Si substituting for Ru at the Σ5 (210)[001] symmetric tilt grain boundary in CsCl-type RuAl, one solute atom per 1.19 nm² by DFT-r2SCAN (remark: not checked against measurements) -> min E_seg vs. substitutional solute in bulk RuAl (E_seg < 0: segregation favored) -2.33 eV